amorphous InGaZnO4 of low density (5.53 g/cm³), O atom (bonded to 3 In and 1 Ga; 3.39 Å from the defect) at interstitial H (charge -1; as a hydroxyl; nearest metals In at 2.6 Å, In at 2.7 Å, In at 2.9 Å, Ga at 3.1 Å and In at 3.3 Å)
functional: r²SCAN
remark: not checked against measurements; a learned potential made the glass; metals trap two of the electrons, and in HSE06 such forms are almost never as stable as charge +1; without the cell's charged background, about 0.2 eV higher per unit of positive charge; with the core hole its sign may differ
initial-state O 1s core-level binding energy shift relative to the O average in the defect-free film: 0.15 eV
O 1s BE shift (initial state only, same atom, defective minus pristine): 0.06 eV